Calculated properties

According to HLE16, MgNiO2 [Pmmm, #47] has a magnetic moment of 0.00 μB/atom.
According to DFT-r2SCAN, Sc4InC2Pb [P-6m2] has a mean atomic volume of 18.7 Å³ per atom.
At the DFT (LDA) level, Co4InSn2Sb [I4/mmm, #139] shows an E_f of 0.31 eV/atom.
According to sX-LDA, BaSc2Te4O12 [P-1] (-3.6% uniaxial strain along [100]) has a photon energy at which the absorption coefficient reaches 10 μm⁻¹ of 4.863 eV, a reflectivity at 589 nm of 10.72 %, an index of refraction at 589 nm of 1.974, a 589 nm extinction coefficient of 0.000, an index of refraction at 193 nm of 2.334 and a 193 nm extinction coefficient of 0.891.
At the rMS-RPBEl level, Cu2TiF6 [P-31m] shows a calculated bandgap of 0.86 eV.
According to DFT-PBEsol, Ta2MnCuPt12 [I4/mmm, #139] (-0.5% biaxial strain in the (001) plane) has a magnetic moment of 0.28 μB/atom.
According to DFT-HSE06, TiNb2 [Cmcm, #63] (+1% biaxial strain in the (100) plane) has a mean atomic volume of 17.7 Å³ per atom.
According to HSE12s, Zn2InSb2 [I4/mmm] (-1.2% biaxial strain in the (110) plane) has a mean atomic volume of 25.3 Å³ per atom.